cubic Ba2IrNiO6 (Fm-3m, No. 225)
functional: MACE-MPA-0 (machine-learned potential)
average volume per atom: 13.6 Å^3/atom

NbCu2Pt (P4/mmm)
functional: LAK
E_form: -0.06 eV/atom